Simulation summary

Q: What does DFT-r2SCAN give for Zr_Rh at the Σ5 (310)[001] STGB of CsCl-type RhAl (Rh substitutional site, 1.3 Å off the boundary plane, 1 solute/0.84 nm²) (remark: not checked against measurements)?
A: The energy of the segregated solute minus that of the solute on a substitutional site in bulk RhAl is -2.42 eV.